First-principles data

| Formula | System | Method | Remark | Average cation Bader charge in cation layer 1 from the surface (averaged over both surfaces) [e] | Average cation Bader charge in cation layer 2 from the surface (averaged over both surfaces) [e] | Average cation Bader charge in cation layer 3 from the surface (averaged over both surfaces) [e] | Average cation Bader charge in cation layer 4 from the surface (averaged over both surfaces) [e] |
|---|---|---|---|---|---|---|---|
| free-standing (-101) slab of monoclinic (P21/c) ZrO2 with 8 cation layers | εxx = εyy = +1.5%, clean slab | r²SCAN+rVV10 | not checked against measurements | 2.59 | 2.66 | 2.67 | 2.68 |
| a free-standing (110) film of 8 cation layers cut from monoclinic (P21/c) HfO2 | 1×2 cell, bare | r²SCAN+rVV10 | not checked against measurements | 2.58 | 2.63 | 2.65 | 2.65 |
| free-standing (100) slab of tetragonal (P42/nmc) Hf0.5Zr0.5O2 with 8 cation layers | indices in the a, b, c = 3.6, 3.6, 5.2 Å setting, Hf/Zr alternating plane by plane, after adsorption of 3 H2O per side per 37 Å² cell | r²SCAN+rVV10 | not checked against measurements; it may have no barrier to the lower form; only metastable | 2.65 | 2.68 | 2.67 | 2.68 |